Computed values

GaN:Yb (25 cat%), layered hexagonal structure with the layers fixed flat, zero stress, one Ga36Yb12N48 special quasirandom structure (SQS); r²SCAN (remark: not checked against measurements); energy above the wurtzite phase: 308.3 meV per formula unit
rs-Al0.75Sc0.25N doped with 4.17 cation% Mg and 4.17 anion% O, zero stress, one Al34Sc12Mg2N46O2 special quasirandom structure (SQS); r²SCAN (remark: the same calculation in r2SCAN+rVV10 missed its lab check); energy above the wurtzite phase: 188.9 meV per formula unit
zinc blende GaN doped with 2.08% B on the cation sites, zero stress, one Ga47BN48 special quasirandom structure (SQS); r²SCAN (remark: not checked against measurements); energy above the wurtzite phase: 12.4 meV per formula unit
sphalerite-type GaN with Zn and Si occupying 25% and 25% of the cation sublattice, respectively, zero stress, one Ga24Zn12Si12N48 special quasirandom structure (SQS); GGA-PBEsol (remark: not checked against measurements); energy above the wurtzite phase: -3.7 meV per formula unit
rock-salt AlN co-doped with 4.17 at.% Sr and 4.17 at.% Sn (cation basis), zero stress, one Al44Sr2Sn2N48 special quasirandom structure (SQS); GGA-PBEsol (remark: the same calculation in r2SCAN+rVV10 missed its lab check); energy above the wurtzite phase: 307.4 meV per formula unit
zinc blende GaN with Mg on 12.5% of the cation sites and compensating vacancies on 4.17% of the N sites, stress-free, one quasi-random Ga42Mg6N46 cell; LDA (remark: not checked against measurements); energy above the wurtzite phase: 28.2 meV per formula unit
sphalerite-type GaN with Li and Nb occupying 12.5% and 12.5% of the cation sublattice, respectively, zero stress, one Ga36Li6Nb6N48 special quasirandom structure (SQS); LDA (remark: not checked against measurements); energy above the wurtzite phase: -44.4 meV per formula unit
zinc blende Ga0.75Sc0.25N with Al on 25% of the cation sites, stress-free, one quasi-random Ga24Sc12Al12N48 cell; LDA (remark: not checked against measurements); energy above the wurtzite phase: 54.7 meV per formula unit
rock-salt AlN co-doped with 4.17 at.% Zn and 4.17 at.% Si (cation basis), zero stress, one Al44Zn2Si2N48 special quasirandom structure (SQS); GGA-PBEsol (remark: the same calculation in r2SCAN+rVV10 missed its lab check); energy above the wurtzite phase: 267.1 meV per formula unit
layered hexagonal GaN co-doped with 33.3 cat% Mg and 16.7 cat% Ta, held flat, zero stress, one Ga24Mg16Ta8N48 special quasirandom structure (SQS); GGA-PBEsol (remark: not checked against measurements); energy above the wurtzite phase: 98.1 meV per formula unit
layered hexagonal AlN co-doped with 8.33 cat% Ca and 8.33 cat% Si, held flat, zero stress, one Al40Ca4Si4N48 special quasirandom structure (SQS); r²SCAN (remark: not checked against measurements); energy above the wurtzite phase: 254.9 meV per formula unit
zinc blende Ga0.75Sc0.25N doped with 4.17% La on the cation sites, zero stress, one Ga34Sc12La2N48 special quasirandom structure (SQS); r²SCAN (remark: not checked against measurements); energy above the wurtzite phase: 64.6 meV per formula unit
planar-constrained layered hexagonal phase of AlN with 2.08% of the cations replaced by Be and 2.08% of the anions by O, zero stress, one Al47BeN47O special quasirandom structure (SQS); GGA-PBEsol (remark: not checked against measurements); energy above the wurtzite phase: 186.9 meV per formula unit
zb-AlN:Ge with Ge on 18.8% of cation sites and compensating cation vacancies on 6.25%, zero stress, one Al36Ge9N48 special quasirandom structure (SQS); GGA-PBEsol (remark: not checked against measurements); energy above the wurtzite phase: 53.0 meV per formula unit
sphalerite-type AlN with Ca and Ta occupying 4.17% and 2.08% of the cation sublattice, respectively, zero stress, one Al45Ca2TaN48 special quasirandom structure (SQS); GGA-PBEsol (remark: not checked against measurements); energy above the wurtzite phase: 63.0 meV per formula unit
zinc blende Al0.75Sc0.25N doped with 12.5% Lu on the cation sites, zero stress, one Al30Sc12Lu6N48 special quasirandom structure (SQS); LDA (remark: not checked against measurements); energy above the wurtzite phase: 120.5 meV per formula unit
rs-AlN doped with 4.17 cation% Ti and 4.17 anion% C, zero stress, one Al46Ti2C2N46 special quasirandom structure (SQS); r²SCAN (remark: the same calculation in r2SCAN+rVV10 missed its lab check); energy above the wurtzite phase: 323.4 meV per formula unit
zinc blende Ga0.75Sc0.25N with In on 16.7% of the cation sites, stress-free, one quasi-random Ga28Sc12In8N48 cell; HSE06 on r2SCAN+rVV10 geometries (remark: not checked against measurements); energy above the wurtzite phase: 52.5 meV per formula unit
B1-phase GaN with Sc occupying 41.7% of cation sites, zero stress, one Ga28Sc20N48 special quasirandom structure (SQS); HSE06 on r2SCAN+rVV10 geometries (remark: the same calculation in r2SCAN+rVV10 missed its lab check); energy above the wurtzite phase: 257.0 meV per formula unit
layered hexagonal GaN co-doped with 12.5 cat% Zn and 4.17 cat% Mo, held flat, zero stress, one Ga40Zn6Mo2N48 special quasirandom structure (SQS); GGA-PBEsol (remark: not checked against measurements); energy above the wurtzite phase: 345.6 meV per formula unit
layered hexagonal GaN co-doped with 8.33 cat% Ca and 8.33 cat% Hf, held flat, zero stress, one Ga40Ca4Hf4N48 special quasirandom structure (SQS); LDA (remark: not checked against measurements); energy above the wurtzite phase: 327.0 meV per formula unit
zinc blende Al0.75Sc0.25N doped with 4.17% Lu on the cation sites, zero stress, one Al34Sc12Lu2N48 special quasirandom structure (SQS); r²SCAN (remark: not checked against measurements); energy above the wurtzite phase: 111.3 meV per formula unit
planar-constrained layered hexagonal phase of Al0.67Sc0.33N with 2.08% of the cations replaced by Mg and 2.08% of the anions by O, zero stress, one Al31Sc16MgN47O special quasirandom structure (SQS); GGA-PBEsol (remark: not checked against measurements); energy above the wurtzite phase: 37.6 meV per formula unit
rock salt GaN with Ca on 16.7% of the cation sites and Ta on 8.33% of the cation sites, stress-free, one quasi-random Ga36Ca8Ta4N48 cell; HSE06 on r2SCAN+rVV10 geometries (remark: the same calculation in r2SCAN+rVV10 missed its lab check); energy above the wurtzite phase: 509.3 meV per formula unit